Simulation summary

Compound, Case, Theory, Remark, Result
anti-aligned ZrS2-on-GaSe bilayer in the AbbA CbA registry, "sites labeled bottom to top, uppercase for anions and lowercase for cations, strained to the same lattice parameter", rev-vdW-DF2, not checked against measurements; sensitive to the choice of valence shells, relative energy ΔE referenced to AbbA BaC stacking -16.34 meV per unit cell; interlayer spacing d (between the facing atomic planes) 3.032 Å
AbbA AcB structure of the antiparallel (AP) bilayer with SnSe2 above GaSe, "sites labeled bottom to top, uppercase for anions and lowercase for cations, strained to the same lattice parameter", HSE06-D3(BJ) on r2SCAN+rVV10 geometries, "not checked against measurements; sensitive to the layer spacing, which this method didn't relax", relative energy ΔE referenced to AbbA BaC stacking 112.89 meV per unit cell
an antiparallel bilayer of SnS2 on GaS in AbbA AcB stacking, "sites lettered from the bottom, anions in capitals, strained to a common lattice", r2SCAN+rVV10, not checked against measurements, relative energy ΔE referenced to AbbA BaC stacking 67.22 meV per unit cell; interlayer spacing d (between the facing atomic planes) 3.789 Å; ΔV (top vacuum − bottom vacuum) -12.1 mV
antiparallel bilayer of HfSe2 on GaSe midway between AbbA BaC and AbbA CbA stacking, "sites labeled bottom to top, uppercase for anions and lowercase for cations, strained to the same lattice parameter", r2SCAN+rVV10, not checked against measurements, relative energy ΔE referenced to AbbA BaC stacking 7.98 meV per unit cell; interlayer spacing d (between the facing atomic planes) 3.340 Å; ΔV (top vacuum − bottom vacuum) -41.9 mV